crystal	symmetry	system	theory	result
MoB$_4$	No. 71	-	DFT (PBE)	V/N 8.5 Å³/atom
ScPO$_4$	No. 82	Pb substitutional on Sc (PbSc), 1 out of 4	DFT (PBE)	substitution energy 7.56 eV